Simulation summary

* ScNaFr₂Br₂Cl₄ (I4/mmm): PET-MAD-S 1.6 (machine-learned potential) (remark: without LO-TO splitting) top zone-centre optical mode 275 cm^-1
* Ta2NbC2Si (I4mm): DFT (r2SCAN) atomic volume 14.1 A^3/atom
* AlMoTi (P6₃/mmc), at the lattice parameters of TiNbAl: rev-vdW-DF2 DOS within ~0.2 eV of E_F 0.626 states/eV per atom
* Ti2W (I4/mmm), +3% biaxial strain in the (001) plane, other dimensions held: HISS calculated band gap 0.00 eV